ordered Sn₀.₅Ge₀.₅S₀.₂₅Se₀.₇₅ (Pm, monoclinic), SL with (m, n) = (2, 2); rev-vdW-DF2; me*: 0.32 m_e
Ba₂F₂BrCl (P4mm, tetragonal), SL with (m, n) = (1, 1); revPBE; me*: 0.60 m_e
ordered WSSe₀.₇₅Te₀.₂₅ (Pm, monoclinic); LDA; me*: 0.47 m_e
RbLaZr₂O₆ (Amm2, orthorhombic); PBEsol (remark: doubtful); me*: 0.74 m_e
Ge4S2TeSe (Pm), 2 + 2 superlattice; LDA (remark: doubtful); me*: 0.26 m_e
ScInAlN₃ (Cm, monoclinic); PBE; me*: 0.24 m_e
KAlF₄ (I4̄m2, tetragonal); r²SCAN; me*: 0.58 m_e
chalcopyrite CuGaS2 (I-42d); PBEsol; me*: 0.10 m_e; vs experiment: electron mass = 0.13 m_e (phase-shift-difference)
ordered Al₀.₅In₀.₅P₀.₅As₀.₅ (R3m, rhombohedral); PBE; me*: 0.08 m_e
CsLaHf₂O₆ (Amm2, orthorhombic); r²SCAN; me*: 0.65 m_e
LaScAl2O6 (P4/mmm), 2 + 2 superlattice; PBEsol; me*: 0.85 m_e
ordered Al₀.₅Ga₀.₅P (P4̄m2, tetragonal), SL with (m, n) = (3, 3); PBEsol+D3(BJ); me*: 0.35 m_e